Computed values

According to r2SCAN+rVV10, amorphous Si oxynitride with 49% N (remark: a learned potential made the glass) has a constant-volume specific heat (harmonic approximation, 500 K) of 0.962 J/g·K and a constant-volume specific heat (harmonic approximation, 600 K) of 1.03 J/g·K.
According to r²SCAN, electrons trapped by the film itself in glassy W–O (25 at.% W and 75 at.% O) (mean over sites) (remark: the same calculation in HSE06 failed its lab check; a learned potential made the glass) has a (0/−) acceptor level above the valence band of 2.60 eV, a (−/2−) double acceptor level above the valence band of 2.84 eV and a (0/2−) transition level above the valence band of 2.72 eV.
According to r2SCAN+rVV10, amorphous Bi16Nb15Te69 oxide (remark: a learned potential made the glass) has a ρ of 5.90 g/cc.
At the r2SCAN+rVV10 level, glassy hafnium aluminum oxynitride (Al/(Hf+Al) = 0.4, N/(N+O) = 0.5) (remark: a learned potential made the glass) shows a high-frequency dielectric constant ε_∞ of 5.18 and a static dielectric constant of 19.7.
At the r²SCAN level, melt-quenched amorphous Fe0.74Mo0.1B0.16 (remark: a learned potential made the glass) shows a constant-volume specific heat (harmonic approximation, 100 K) of 0.221 J/g·K, a constant-volume specific heat (harmonic approximation, 150 K) of 0.310 J/g·K, a constant-volume specific heat (harmonic approximation, 200 K) of 0.363 J/g·K, a constant-volume specific heat (harmonic approximation, 250 K) of 0.395 J/g·K, a constant-volume specific heat (harmonic approximation, 300 K) of 0.415 J/g·K and a constant-volume specific heat (harmonic approximation, 400 K) of 0.438 J/g·K.
According to r2SCAN+rVV10, glassy Ge0.1P0.05Te0.07Se0.78 (remark: a learned potential made the glass) has a constant-volume specific heat (harmonic approximation, 500 K) of 0.308 J/g·K and a constant-volume specific heat (harmonic approximation, 600 K) of 0.310 J/g·K.
At the r2SCAN+rVV10 level, glassy Ge–As–Te (20 at.% Ge, 30 at.% As and 50 at.% Te) (remark: a learned potential made the glass; its conductivities tend to be high) shows an amorphous limit of thermal conductivity (Cahill–Pohl) at 300 K of 0.27 W/(m K), a Cahill-Pohl lower limit to the thermal conductivity at high T of 0.28 W/(m K), a v_L of 2.39 km s⁻¹ and a shear-wave velocity V_S of 1.30 km s⁻¹.
At the r2SCAN+rVV10 level, glassy Al0.87Ti0.13O1.57 (remark: a learned potential made the glass; this method failed its lab check; its conductivities tend to be low) shows an Allen-Feldman thermal conductivity at 100 K of 0.560 W/(m K), an Allen-Feldman thermal conductivity at 150 K of 0.891 W/(m K), an Allen-Feldman thermal conductivity at 200 K of 1.15 W/(m K), an Allen-Feldman thermal conductivity at 250 K of 1.34 W/(m K), an Allen-Feldman thermal conductivity at 400 K of 1.66 W/(m K) and an Allen-Feldman thermal conductivity at 500 K of 1.76 W/(m K).